compound  space group  case  theory  remark  highest zone-center phonon [cm⁻¹]  measured
HfW  Pm-3m  +2.4% biaxial strain in the (110) plane  GGA-PBEsol  without LO-TO splitting  163  -
BiInS₃  -  two-dimensional crystal, on the lattice of BiInSe3  MACE-MPA-0 (machine-learned potential)  without LO-TO splitting  297  -
ZrTiS₂Se₂  P3m1  -  r²SCAN+rVV10  without LO-TO splitting  346  -
HfNb₆N₇  R-3m  -  PET-OMat-S (machine-learned potential)  without LO-TO splitting  536  -
ordered Hf₀.₅Ti₀.₅S₂  P-4m2  -  MACE-MPA-0 (machine-learned potential)  without LO-TO splitting  329  -
titanium mononitride  -  -2% uniaxial strain along [001]  DFT-LDA  without LO-TO splitting  618  -
Sc₄Te₂Se  R-3m  -  PET-MAD-S 1.6 (machine-learned potential)  without LO-TO splitting  238  -
Li₂PdIn  F-43m  on the lattice of Li2PdAl  GGA-PBE  without LO-TO splitting  434  -
ordered Ga₀.₇₅Al₀.₂₅N  P3m1  -1% uniaxial strain along [0001]  GGA-PBE  without LO-TO splitting  749  -
wurtzite AlP  P63mc  -  r²SCAN+rVV10  without LO-TO splitting  442  -
PtOS  P3m1  -  rev-vdW-DF2  without LO-TO splitting  433  -
indium monobromide  Cmcm  +1% uniaxial strain along [100]  rev-vdW-DF2  without LO-TO splitting  96  -
Li₂HOI  Pnma  -  GGA-PBE  without LO-TO splitting  3563  -
Nb2Mo2S3Se5  P3m1  -  GFN1-xTB (tight binding)  without LO-TO splitting  370  -
KScSTe  R3m  -  PET-OMat-S (machine-learned potential)  without LO-TO splitting  278  -
elemental silicon  -  -  PET-OMat-S (machine-learned potential)  without LO-TO splitting  506  highest zone-centre phonon 520 cm⁻¹ (Raman scattering)
lead(II) selenide  -  two-dimensional crystal  PET-MAD-S 1.6 (machine-learned potential)  without LO-TO splitting  172  -
BaCa₂PbO  P4/mmm  -0.5% biaxial strain in the (100) plane  GGA-PBE  without LO-TO splitting  289  -
Li₂TaNbO₆  P4/mmm  -  GGA-PBE  without LO-TO splitting  885  -
MgZn₅Se₃Te₃  P3m1  -  GGA-PBEsol  without LO-TO splitting  308  -
AuAg₂I₃  Cmcm  -  SevenNet-0 (machine-learned potential)  doubtful: it relaxed to a cell whose proportions differ from the given one's by over 8%; without LO-TO splitting  131  -
TiPb₃O₆  P4/mmm  -  SevenNet-l3i5 (machine-learned potential)  without LO-TO splitting  681  -
B2 cobalt monoaluminide  Pm-3m  +1% biaxial strain in the (110) plane  AM05  without LO-TO splitting  348  -
Ti2Si3C5  R3m  -  GGA-PBEsol  without LO-TO splitting  844  -